Calculated properties

slab model of the tetragonal Hf$_{0.5}$Zr$_{0.5}$O$_2$ (110) surface (P42/nmc, free-standing, 2 cation layers), hkl for a, b, c = 3.6, 3.6, 5.2 Å, Hf and Zr on alternating planes, lateral lattice relaxed, per-area values on the as-cut area, no adsorbates | PBEsol on r2SCAN+rVV10 geometries (remark: not checked against measurements; the film left that phase as it relaxed, and what it became depends on the search) | slab energy in excess of the bulk crystal divided by the total area of both surfaces: 0.686 J m-2 | energy measured from that of the bulk P21/c monoclinic structure: 668.1 meV per cation | absolute vacuum-level difference between the two surfaces: 0.00 eV
free-standing (0001) La$_2$O$_3$ slab (hexagonal, P-3m1) comprising 4 cation layers, 3 HCl adsorbed per side per 53 Å², (2×2) surface unit cell, indices of the 3.9 × 3.9 × 6.1 Å bulk cell | LDA on r2SCAN+rVV10 geometries (remark: not checked against measurements; the film left that phase as it relaxed, and what it became depends on the search; the phase may yet survive in DFT) | slab energy in excess of the bulk crystal and free HCl at 0 K, divided by the total area of both surfaces: -1.253 J m-2 | ΔE with bulk hexagonal (P-3m1) and free HCl at 0 K as references: -522.4 meV per cation | ΔE$_{ads}$ per HCl vs. the bare slab (exothermic if negative): -2.467 eV